DFT results

| Compound | Space group | Case | Method | Remark | Result |
|---|---|---|---|---|---|
| PdGa5 | I4/mcm | - | GGA-PBEsol | doubtful | near-Fermi-level density of states (DOS, window half-width ≈ 0.4 eV) 0.242 states/eV per atom |
| Cu2AgTeS3Cl | Cm | - | PBE+D3(BJ) | - | calculated electronic band gap 0.9 eV |
| Mg4ZnCd2O7 | Cm | - | SevenNet-l3i5 (machine-learned potential) | - | formation energy from the elements -2.0 eV per atom |
| KMo3S3(0001) surface | P63/m | 8.8 Å thick | GGA-PBE | doubtful: it includes the strain energy of another functional's geometry | surface energy σ 1.0 J m⁻² |
| CdZnSnO4 | Imma | neutral Cd on the Sn site, 28-atom simulation cell, with respect to the elemental phases | GGA-PBEsol | - | ΔEf 4.4 eV |
| fcc Al | - | neutral lattice vacancy, 27-atom supercell | PBE+D3(BJ) | doubtful | near-Fermi-level density of states (DOS, window half-width ≈ 0.4 eV) 0.372 states/eV per atom |
| alpha-Sb2Te3 | - | Br substitutional on Te (3-fold site), 1 in every 21 substituted | PBE+D3(BJ) | - | calculated ε(lowest unoccupied) − ε(highest occupied) 0.000 eV |
| Ga4Al3As7 | Cm | neutral Ga vacancy (site 3 of 4), 42-atom cell | GGA-PBE | doubtful | total magnetization of the cell 1 μ_B |
| Pb4Se3S | Pm-3m | Bi substitutional on Pb (next to 6 Se), 1 in every 16 substituted | GGA-PBE | - | calculated ε(lowest unoccupied) − ε(highest occupied) 0.000 eV |
| β-MnO2 | - | neutral F at an interstitial site, in the manganese-rich limit, using a cell of 24 atoms | GGA-PBEsol | - | ΔEf 3.0 eV |
| CsRb3Ga4S8 | C2 | - | PBE+D3 | - | formation energy from the elements -1.3 eV per atom |
| AuPdSn2(11-20) surface | P-3m1 | 8.4 Å thick | GGA-PBE | - | work function 4.4 eV |
| MnTiSe3 | R3m | - | DFT-LDA | not the ground state | near-Fermi-level density of states (DOS, window half-width ≈ 0.2 eV) 0.623 states/eV per atom; spin polarization ratio near the Fermi energy 48.08 %; largest local spin magnetic moment μ_spin 4.254 μ_B |
| MnFe | - | film with its surfaces parallel to the (101) planes, roughly 8 Å in thickness, corresponding to a {111} face of the cubic parent | PW91 | doubtful | work function 5.0 eV |
| corundum V2O3 | R-3c | - | PBEsol+U | doubtful: the result may owe much to the strain of another method's geometry | magnetization M 0.8 μ_B/atom |
| CdFeBr4 | C2/m | sheet, 2 layers | rVV10 | - | near-Fermi-level density of states (DOS, window half-width ≈ 0.2 eV) 0.575 states/eV per atom; spin polarization ratio near the Fermi energy -100 %; largest local spin magnetic moment μ_spin 3.474 μ_B |